Calculated properties

crystal  symmetry  functional  result
Pd8Sb2S  C2/m  r2SCAN meta-GGA  bare Drude plasma energy 3.67 eV; smallest eigenvalue of the unscreened plasma frequency tensor 2.56 eV; quasi-static Q_LSPR (−ε_1/ε_2) at 633 nm 0.12; solar absorptance of an opaque sample 43 %; VLT (10 nm film) 30 %; spectral width of the hyperbolic regime 0.00 eV
Pd2IrS2  Ibam  r2SCAN meta-GGA  bare Drude plasma energy 3.18 eV; smallest eigenvalue of the unscreened plasma frequency tensor 3.13 eV; lowest plasmon energy ħω_pl 20.59 eV; solar absorptance of an opaque sample 48 %; VLT (10 nm film) 22 %; spectral width of the hyperbolic regime 0.00 eV
MgPd4Pt  Cmmm  r2SCAN meta-GGA  bare Drude plasma energy 4.53 eV; smallest eigenvalue of the unscreened plasma frequency tensor 4.22 eV; quasi-static Q_LSPR (−ε_1/ε_2) at 633 nm 0.66; solar absorptance of an opaque sample 29 %; VLT (10 nm film) 22 %; spectral width of the hyperbolic regime 0.00 eV
Rh3In3Ga  R-3m  r2SCAN meta-GGA  bare Drude plasma energy 3.92 eV; lowest plasmon energy ħω_pl 12.91 eV; quasi-static Q_LSPR (−ε_1/ε_2) at 633 nm 0.45; solar absorptance of an opaque sample 40 %; VLT (10 nm film) 34 %; spectral width of the hyperbolic regime 0.00 eV
Zr4InBi2  I-42d  r2SCAN meta-GGA  bare Drude plasma energy 2.18 eV; lowest plasmon energy ħω_pl 16.02 eV; solar absorptance of an opaque sample 48 %; VLT (10 nm film) 30 %; spectral width of the hyperbolic regime 0.00 eV; mean interband ε″ (800–2500 nm) 33
SrIn4Sn  P6/mmm  r2SCAN meta-GGA  bare Drude plasma energy 5.77 eV; smallest eigenvalue of the unscreened plasma frequency tensor 3.94 eV; lowest plasmon energy ħω_pl 11.27 eV; quasi-static Q_LSPR (−ε_1/ε_2) at 633 nm 1.1; solar absorptance of an opaque sample 21 %; VLT (10 nm film) 16 %
La4IrNSe2  P2/m  r2SCAN+rVV10  bare Drude plasma energy 2.23 eV; smallest eigenvalue of the unscreened plasma frequency tensor 1.93 eV; lowest plasmon energy ħω_pl 10.89 eV; solar absorptance of an opaque sample 67 %; VLT (10 nm film) 59 %; spectral width of the hyperbolic regime 0.00 eV
W6MoCr  Cmmm  r2SCAN meta-GGA  bare Drude plasma energy 6.05 eV; smallest eigenvalue of the unscreened plasma frequency tensor 5.95 eV; lowest plasmon energy ħω_pl 15.87 eV; solar absorptance of an opaque sample 37 %; VLT (10 nm film) 17 %; spectral width of the hyperbolic regime 0.00 eV
ScAu6Zn8  R-3  r2SCAN meta-GGA  bare Drude plasma energy 4.38 eV; smallest eigenvalue of the unscreened plasma frequency tensor 4.14 eV; lowest plasmon energy ħω_pl 11.13 eV; quasi-static Q_LSPR (−ε_1/ε_2) at 633 nm 0.03; solar absorptance of an opaque sample 35 %; VLT (10 nm film) 18 %
Sr2Mg4Au3In  P-4m2  r2SCAN meta-GGA  bare Drude plasma energy 4.91 eV; smallest eigenvalue of the unscreened plasma frequency tensor 3.19 eV; lowest plasmon energy ħω_pl 8.99 eV; quasi-static Q_LSPR (−ε_1/ε_2) at 633 nm 1.5; solar absorptance of an opaque sample 25 %; VLT (10 nm film) 38 %
Sc2Ga3Sn3  Pmmm  r2SCAN meta-GGA  bare Drude plasma energy 6.05 eV; smallest eigenvalue of the unscreened plasma frequency tensor 5.08 eV; lowest plasmon energy ħω_pl 14.14 eV; quasi-static Q_LSPR (−ε_1/ε_2) at 633 nm 0.62; solar absorptance of an opaque sample 27 %; VLT (10 nm film) 16 %
ZrWIr6  P-6m2  r2SCAN meta-GGA  bare Drude plasma energy 4.99 eV; smallest eigenvalue of the unscreened plasma frequency tensor 4.69 eV; solar absorptance of an opaque sample 41 %; VLT (10 nm film) 12 %; spectral width of the hyperbolic regime 0.00 eV; mean interband ε″ (800–2500 nm) 32
LaY2SnN  P4/mmm  r2SCAN meta-GGA  bare Drude plasma energy 4.14 eV; smallest eigenvalue of the unscreened plasma frequency tensor 4.04 eV; lowest plasmon energy ħω_pl 12.65 eV; solar absorptance of an opaque sample 52 %; VLT (10 nm film) 43 %; spectral width of the hyperbolic regime 0.00 eV
CaCu2GeSi  I4mm  r2SCAN meta-GGA  bare Drude plasma energy 5.93 eV; smallest eigenvalue of the unscreened plasma frequency tensor 5.50 eV; lowest plasmon energy ħω_pl 14.92 eV; solar absorptance of an opaque sample 43 %; VLT (10 nm film) 44 %; spectral width of the hyperbolic regime 0.00 eV
Nb6SnSb  Amm2  r2SCAN meta-GGA  bare Drude plasma energy 2.94 eV; smallest eigenvalue of the unscreened plasma frequency tensor 2.37 eV; lowest plasmon energy ħω_pl 19.63 eV; solar absorptance of an opaque sample 41 %; VLT (10 nm film) 19 %; spectral width of the hyperbolic regime 0.00 eV
Sc2TiNi3  Immm  r2SCAN meta-GGA  bare Drude plasma energy 3.68 eV; smallest eigenvalue of the unscreened plasma frequency tensor 1.98 eV; lowest plasmon energy ħω_pl 13.76 eV; solar absorptance of an opaque sample 43 %; VLT (10 nm film) 28 %; spectral width of the hyperbolic regime 0.00 eV